Formula, System, Theory, Remark, "EB(Ru 3d5/2) (EF = 0, calibrated to one experimental line) [eV]", XPS chemical shift of Ru 3d5/2 from the substrate component [eV], Ru 3d5/2 BE shift from the substrate line (initial-state part only) [eV], Screening component of the substrate-referenced ruthenium 3d5/2 binding-energy shift [eV]
bare Ru(0001), "surface Ru atom (bonded to 9 Ru, and to P of the adsorbate; 0.1 Å above the adsorbate-free surface's top heavy atom; one of 3 alike) beside reacted PCl3 (split into P (on Ru) and 3 × Cl (on Ru)), coverage 0.99 per nm²", r2SCAN ΔSCF on r2SCAN+rVV10 geometries, "its lab check passed, but had no case like this; other products may be lower", 279.72, -0.28, -0.25, -0.03